DFT results

Formula	System	Method	Remark	Result
O diffusion along the metastable form of the coincidence interface of Mo(110) with two sheets of graphene	lattice-matched at 16:22 surface cells with a 6.2° twist, mismatch strain of -0.1% and -2.6% taken up by graphene	rev-vdW-DF2	the same calculation in r2SCAN missed its lab check; an idealized interface; some host atoms leave their sites in the lowest form; the clean interface may be only metastable	energy barrier for interstitial oxygen migration parallel to [-111] 1.77 eV; energy barrier for interstitial oxygen migration parallel to [1-12] 1.77 eV
O diffusion along the coincident-site Ir(111)/Al2O3(0001) heterointerface (Al-terminated α-Al2O3)	3:1 surface unit cells, twist angle 30°, in-plane strain in Al2O3 of -1.1% and -1.1%	RPBE	the same calculation in r2SCAN missed its lab check; an idealized interface; the cell's two interfaces act on each other across the thin layer	energy barrier for interstitial oxygen migration parallel to [-101] 0.92 eV; energy barrier for interstitial oxygen migration parallel to [1-21] 0.92 eV